Calculated properties

crystal  space group  functional  remark  magnetization M [μB per atom]
hexagonal Ca$_3$AgAl$_3$Ge$_2$  P$\bar{6}$2m, #189  DFT-r2SCAN  -  0.0
Ba2YMn3O7  Pmmm  DFT-PBEsol  -  0.0
Zn3CrN4  Pmn21  DFT-r2SCAN  -  0.0
Ca3Au  Pm-3m  DFT-r2SCAN  -  0.0
ErBiO3  Pnma  DFT-HSE06  4f moments left out  0.0
trigonal Pb$_3$Mn$_5$V$_2$O$_{16}$  P$\bar{3}$m1, #164  r²SCAN+U  the magnetic order is undecided  0.7
rhombohedral LaSc(BO$_3$)$_2$  R$\bar{3}$, #148  DFT-HSE06  -  0.0
stannite-type Cu$_2$CdSiTe$_4$  -  r²SCAN+rVV10  -  0.0
trigonal TiV$_2$MoZn$_2$C$_2$  P3m1, #156  DFT-r2SCAN  the magnetic order is undecided  0.0
monoclinic BaCu$_3$Ge$_2$  C2/m, #12  DFT-r2SCAN  -  0.0
monoclinic La$_5$Se$_7$  C2/m, #12  DFT-r2SCAN  -  0.0
monoclinic Ca$_7$Mo$_4$O$_{19}$  C2/m, #12  DFT-HSE06  -  0.0